Simulation summary

| crystal | case | theory | Wiberg bond order of the Rh–O bond to the ligand's carbonyl group | smallest Rh–O(water) Wiberg bond index (WBI) | highest WBI among the Rh–H2O bonds |
|---|---|---|---|---|---|
| Rh(C5H7O2)(H2O)4²⁺ (aq) | octahedral, singlet, ligand bound by 2 carbonyl O; ligand, in any protonation state: acetylacetonate | ωB97M-V/SMD//B3LYP-D4 with no outer waters | 0.48 | 0.29 | 0.35 |